First-principles data

At the rev-vdW-DF2 level, GeNbPt(0 1 0) surface (Pnma) (9.8-Å-thick slab) shows a density of states within about 0.2 eV of the Fermi level of 0.759 states/eV per atom.

According to WC, AlCuTi2(0 0 1) surface (P21/m) (22.5-Å-thick slab) has a density of states within about 0.2 eV of the Fermi level of 1.082 states/eV per atom.

At the HSE06 hybrid DFT level, La2Rh3Zn(10-10) surface (P63/mmc) (4.8-Å-thick slab) shows a density of states within about 0.2 eV of the Fermi level of 0.728 states/eV per atom.

According to HSE12, a (110) film of Ge4MoW (with a thickness of about 9 Å) has a density of states within about 0.2 eV of the Fermi level of 0.341 states/eV per atom.

At the HSE06 hybrid DFT level, the (110) surface of SrCaInN (Cmcm) (10.6 Å film) shows a density of states within about 0.2 eV of the Fermi level of 0.252 states/eV per atom.

At the mTASK level, a (100) film of PtTe5 (about 10 Å thick, with sulfur in place of the outermost tellurium) shows a density of states within about 0.2 eV of the Fermi level of 0.320 states/eV per atom.

At the HSE06 hybrid DFT level, AuCo3Sn2(10-10) surface (P-3m1) (11.2-Å-thick slab) shows a density of states within about 0.2 eV of the Fermi level of 0.264 states/eV per atom, a spin polarisation near the Fermi level of 1.43 % and a largest spin moment on one atom of 2.034 μB.

At the r2SCAN+D3(BJ)-ATM level, AgBa2Sr (R3m) shows a density of states within about 0.2 eV of the Fermi level of 1.202 states/eV per atom and a mean Fermi velocity of 2.228 10⁵ m/s.

At the r2SCAN meta-GGA level, the (101) surface of Ba3Mg2Zn (P4/mmm) (11.7 Å film) shows a density of states within about 0.2 eV of the Fermi level of 1.015 states/eV per atom.

According to HSE06 hybrid DFT, Al2CuSc3(1 0 1) surface (P4/mmm) (15.3-Å-thick slab) has a density of states within about 0.2 eV of the Fermi level of 0.412 states/eV per atom.

According to HSE06 hybrid DFT, Pd8SbZn2(1 1 0) surface (C2/m) (3.9-Å-thick slab) (remark: doubtful) has a density of states within about 0.2 eV of the Fermi level of 0.321 states/eV per atom.

According to HSE06 hybrid DFT, CoCuPt (P4mm) has a density of states within about 0.2 eV of the Fermi level of 0.342 states/eV per atom, a spin polarisation near the Fermi level of -28.27 % and a largest spin moment on one atom of 2.255 μB.

According to r2SCAN meta-GGA, MoTa7(11-20) surface (R-3m) (11.5-Å-thick slab) has a density of states within about 0.2 eV of the Fermi level of 1.103 states/eV per atom.

According to HSE06 hybrid DFT, CaCuLaNi(1 1 0) surface (Amm2) (7.1-Å-thick slab) has a density of states within about 0.2 eV of the Fermi level of 0.473 states/eV per atom.

According to r2SCAN+D3(BJ), a sheet of Sc4C2F3 (P-3m1) (1 layer) has a density of states within about 0.2 eV of the Fermi level of 0.300 states/eV per atom.

According to r2SCAN meta-GGA, PtSi2Ti(0 1 0) surface (Pmn21) (11.1-Å-thick slab) has a density of states within about 0.2 eV of the Fermi level of 0.682 states/eV per atom.

At the GGA-PBEsol level, CoMn8(1 0 1) surface (I4/mmm) (6.2-Å-thick slab) (remark: doubtful) shows a density of states within about 0.2 eV of the Fermi level of 1.417 states/eV per atom, a spin polarisation near the Fermi level of 7.53 % and a largest spin moment on one atom of 2.794 μB.

According to r2SCAN-L, C5HfTi4 (I4/m) has a density of states within about 0.2 eV of the Fermi level of 0.135 states/eV per atom.

At the GGA-PBEsol level, MoNi5(1 0 0) surface (Cmmm) (5.3-Å-thick slab) shows a density of states within about 0.2 eV of the Fermi level of 1.351 states/eV per atom.

According to r2SCAN meta-GGA, In4Sc4Y5(1 0 1) surface (I4/m) (8.8-Å-thick slab) has a density of states within about 0.2 eV of the Fermi level of 1.315 states/eV per atom.

At the GGA-PBEsol level, Al2Pt3(10-10) surface (P63/mmc) (9.3-Å-thick slab) shows a density of states within about 0.2 eV of the Fermi level of 0.346 states/eV per atom.

According to r2SCAN meta-GGA, Ag2LaPd5(1 0 0) surface (I4/mmm) (8.3-Å-thick slab) (remark: doubtful) has a density of states within about 0.2 eV of the Fermi level of 0.266 states/eV per atom.

At the r2SCAN meta-GGA level, the (100) surface of ZrTiAg (P4/nmm) (10.4 Å film) shows a density of states within about 0.2 eV of the Fermi level of 1.135 states/eV per atom.

According to rVV10, a sheet of SiTe (P-3m1) (4-layer slab) has a density of states within about 0.2 eV of the Fermi level of 0.124 states/eV per atom.